Calculated properties

BaAl$_2$HfO$_6$ [#123] | BLYP | hole mass (harmonic mean over directions): 2.165 m_e